* Na<sub>2</sub>CaSnBr<sub>6</sub> [R3, No. 146], Mg replacing Na (site 2 of 2), 1/6 substitution: revM06 calculated highest occupied to lowest unoccupied eigenvalue gap 3.181 eV, M<sub>tot</sub> per cell 1 μ_B, maximum spin magnetic moment on a single atom 0.445 μ_B
* TmAl<sub>3</sub>B<sub>4</sub>O<sub>12</sub> [R32, No. 155]: r2SCAN0 calculated highest occupied to lowest unoccupied eigenvalue gap 6.680 eV, maximum spin magnetic moment on a single atom 1.996 μ_B
* stannite-type Cu<sub>2</sub>CdSnTe<sub>4</sub>, Ca replacing Cd, 1/4 substitution: GGA-PBEsol calculated highest occupied to lowest unoccupied eigenvalue gap 0.000 eV
* BaScCuTe3 [P21/m], Sb substituting for Te (next to 3 Sc), 1 in 18: GGA-PBEsol (remark: doubtful: it relaxed to a cell whose proportions differ from the given one's by over 8%) calculated highest occupied to lowest unoccupied eigenvalue gap 0.000 eV
* Cs2Ba3Cu2Sb2S10 [P-1], P substituting for S (site 1 of 5), 1 in 20: DD-r2SCANH calculated highest occupied to lowest unoccupied eigenvalue gap 1.678 eV, M<sub>tot</sub> per cell 1 μ_B, maximum spin magnetic moment on a single atom 0.221 μ_B
* AuTlS<sub>2</sub> [P4/mbm, No. 127], Ag replacing Au, 1/8 substitution: HSE06 hybrid DFT calculated highest occupied to lowest unoccupied eigenvalue gap 0.154 eV
* CaCu<sub>2</sub>O<sub>4</sub> [Pmna, No. 53], Hg replacing Cu, 1/8 substitution: WC calculated highest occupied to lowest unoccupied eigenvalue gap 0.188 eV
* CaSn<sub>2</sub>O<sub>4</sub> [Imma, No. 74], As replacing Sn (2-fold site), 25% As substitution: GGA-PBEsol calculated highest occupied to lowest unoccupied eigenvalue gap 0.306 eV
* ordered CoGe<sub>0.375</sub>Si<sub>0.625</sub> [R3, No. 146], neutral interstitial B, supercell size: 64 atoms: WC calculated highest occupied to lowest unoccupied eigenvalue gap 0.000 eV
* 2H-ScCuO2 [P63/mmc], V substituting for Cu, 25% V: r2SCAN-L (remark: doubtful: the moment doesn't fit the electron count, so bands are partly filled on this k-mesh) calculated highest occupied to lowest unoccupied eigenvalue gap 0.000 eV
* ZrPt<sub>4</sub>S<sub>5</sub>Se<sub>5</sub> [Cm, No. 8]: rVV10 calculated highest occupied to lowest unoccupied eigenvalue gap 0.160 eV
* Cd<sub>5</sub>HgSe<sub>4</sub>Te<sub>2</sub> [P3m1, No. 156], neutral interstitial O, supercell size: 36 atoms: HSE06 hybrid DFT calculated highest occupied to lowest unoccupied eigenvalue gap 0.198 eV
* In2Ga5Sb7 [P1], Mg substituting for In, 1 in 4: HSE06 hybrid DFT calculated highest occupied to lowest unoccupied eigenvalue gap 0.000 eV
* MgMn<sub>2</sub>SnO<sub>6</sub> [R3, No. 146], neutral Mn vacancy (site 1 of 2), supercell size: 40 atoms: HSE06 hybrid DFT calculated highest occupied to lowest unoccupied eigenvalue gap 0.000 eV, M<sub>tot</sub> per cell 25 μ_B, maximum spin magnetic moment on a single atom 4.222 μ_B
* NaAg<sub>2</sub>InCl<sub>6</sub> [R3, No. 146], Sn replacing In, 1/4 substitution: HSE06 hybrid DFT calculated highest occupied to lowest unoccupied eigenvalue gap 0.906 eV, M<sub>tot</sub> per cell 1 μ_B, maximum spin magnetic moment on a single atom 0.300 μ_B
* Mo<sub>4</sub>Cr<sub>2</sub>S<sub>4</sub>AsSe<sub>7</sub> [Cm, No. 8], middle dopant pair: HSE06 hybrid DFT calculated highest occupied to lowest unoccupied eigenvalue gap 0.000 eV, M<sub>tot</sub> per cell 8 μ_B, maximum spin magnetic moment on a single atom 2.716 μ_B